Crystal, Symmetry, System, Theory, Remark, Result, experimental value
K2Ti2As2H, I4/mmm, -, r2SCAN+rVV10, -, total magnetic moment per atom 0.00 μB/atom, -
Cl|Si1Ge4Si1|H at +0.5% strain with 10.5×10¹² holes per cm², -, -, "VASP (PBE, rigid bands)", -, Stark contribution to the band-gap shift -64 meV; gate bias (VG) -1.45 V; capacitance-equivalent thickness (CET) 1.73 nm, -
normal spinel Al2MgO4, -, -, evGW0, -, calculated band gap 9.07 eV, -
half-Heusler CdLiAs (2 1 1) surface, F-43m, -, r2SCAN+rVV10, -, surface energy per unit area 0.84 J/m², -
GaEuSiH, P3m1, -, r2SCAN, the magnetic order is undecided, site magnetic moment (max.) 6.61 Bohr magnetons; magnetization 1.17 T; abs(P(EF)) 14 %; FM stabilisation energy against the most favourable competing order 3 meV per magnetic atom, -
NiPaSb2 (0 0 1) surface, P4/nmm, -, "PET-MAD, on a structure that it relaxed and DFT didn't", -, "ΔE_ads of H* (MLFF energy, MLFF-optimised geometry) -0.26 eV; E_ads(CO) from MLIP relaxation -1.80 eV; hydrogen adsorption energy minus CO adsorption energy, relaxed and evaluated with a machine-learning interatomic potential 1.54 eV", -
"Ge impurity in strained Si(001) under I (ε = +1%, Δμ_I = −0.3 eV)", -, -, our DFT code (LDA), -, γ 0.455 J/m²; surface stress (mean) -0.0841 N/m; distance to the nearest phase transition 0.87 eV; ΔE (segregation) -0.0331 eV, -
La3KP2Te2, R-3m, -, r2SCAN+rVV10, -, total magnetic moment per atom 0.00 μB/atom, -
AuAgZr, Cmcm, -, r2SCAN+rVV10, -, crystallographic density Dx 11.79 g cm⁻³; ΔE vs. competing phases 29 meV/atom; cohesive energy (E_coh) 4.66 eV atom⁻¹; N(EF) 0.32 per eV per atom, -
NiNa2H6, Fm-3m, -, r2SCAN, -, total magnetic moment per atom 0.00 μB/atom, -
KSbP2O8, R-3, -, r2SCAN, -, Wulff-averaged surface energy 0.50 J/m²; Wulff area ratio A_{hkl}/A_total for the dominant form 58 %; particle flatness (Wulff model) 2.77; particle elongation (Gibbs–Wulff construction) 1; sphericity of the Wulff shape 0.74; formation energy of a 5 nm nanoparticle -2.103 eV atom⁻¹, -
"SnS, doped with 10^15.8 cm⁻³ Li, grown at 400 °C with anion share 1 and 10^−2.5 bar of hydrogen, annealed at 275 °C", -, -, VASP (PBEsol), "hydrogen from H2 or its compound with the anion, whichever gives it the lower chemical potential", log10 of the hole concentration in cm⁻³ 19.38; acceptor depth 0.00139 eV; solid solubility as log10(atoms/cm³) 20.08; supersaturation of the dopant -0.691 eV, -
CdI, C2/m, -, r2SCAN+D4, -, exfoliation energy normalised by in-plane area 10.8 meV/Å^2, -
PbBrCl3, I4mm, -, rev-vdW-DF2, -, crystallographic density Dx 4.51 g cm⁻³; ΔE vs. competing phases 283 meV/atom, -
"GaN (wurtzite, doping 1E+16 cm⁻³, layer thickness 3 µm)", -, -, VASP (mBJ), -, V_(BR) 754 V; electron vd at breakdown 0.879 10⁷ cm/s, -
"In2O3: In2O3 with 2 Ga, 1 O and 1 Si added, and 3 In removed, in charge state −1, structure 408c95", -, -, our DFT code (PBEsol), -, energy difference ΔE with respect to the starting configuration -0.31 eV, -
K2TeS2, Cmc21, -, r2SCAN+rVV10, -, V/N 28.7 Å³/atom, -
ordered In0.5Ga0.5BO3, R-3, -, DD-r2SCANH with spin-orbit coupling, -, lowest direct band-to-band transition energy minus band gap in DD-r2SCANH 0.22 eV, -
Cu2BrCl, I-42d, -, r2SCAN+rVV10, -, ΔEf -0.44 eV atom⁻¹, -
Bi4K3Te8, P-3m1, compare: mixture, LDA, -, LDA equilibrium volume 34.05 Å³/atom; formation energy in the local density approximation -0.485 eV atom⁻¹, -
"MoS2 (dopant: Nb, doping density: 10^20.5/cm³, growth: 400 °C at anion share 0.3)", -, -, our DFT code (r2SCAN), an upper limit, log10 of the compensating charge density in e/cm³ 12, -
TaPa3, Pm-3m, -, PBE, -, V/N 24.0 Å³/atom, -
fluorite-type ScH2, Fm-3m, -, r2SCAN+rVV10, -, ΔEf -0.78 eV atom⁻¹, formation enthalpy = -0.719 eV/atom
AlYS3, Pnma, P substituting for S (P_S), "r2SCAN+rVV10, against HSE06's band edges", -, depth of the donor charge transition level from the CBM 1.98 eV; dopant's acceptor transition level relative to the VBM 1.21 eV; ionisation energy of the defect's deepest level with respect to the closer band edge 1.21 eV, -